Calculated properties

| compound | case | theory | remark | ΔZPE of adsorption [eV] | Bader net charge Q_ads [e] | ΔΦ (after minus before adsorption) at one adsorbate per 1.88 nm² [eV] | top harmonic vibrational frequency of the adsorbed species [cm⁻¹] |
|---|---|---|---|---|---|---|---|
| Al(iPr-amd)I2 adsorbed on Al/Cu-terminated θ-CuAl2(101) | iPr-amd: N,N'-diisopropylacetamidinate | rev-vdW-DF2 | some starts fell apart, so it may be short-lived | 0.03 | -0.43 | -0.44 | 3118 |